Calculated properties

Crystal & System & Functional & Remark & Shortest bond from adsorbate Ir to surface Si [Å] & Shortest bond from adsorbate Ir to surface Ir [Å] & Shortest bond from adsorbate C to surface Ir [Å] & Shortest bond from adsorbate C to surface Si [Å] & Shortest bond from adsorbate O to surface Si [Å] & Shortest bond from adsorbate Cl to surface Si [Å] \\
\hline
IrCl(CO)$_3$ on Si-precovered Ir(111) (7.8 Si/nm²) & 1.03 nm² cell & rev-vdW-DF2 & a bond is so stretched that an adsorbate may be little more than its pieces; it may split as it lands & 2.42 & 2.88 & 1.93 & 2.00 & 1.75 & 2.13 \\